[vdW-DF-cx] Hf2TiSnTe8 (P2/m): average DOS within approximately ±0.4 eV of the Fermi level = 0.400 states/eV per atom